Computed values

Crystal; Symmetry; Case; Method; Surface energy per unit area [J/m2]
LiScGeO4; Pnma; (121) surface; DFT (r2SCAN); 1.2
HgCuSe2; I-42d; (116) facet; r2SCAN+rVV10; 0.5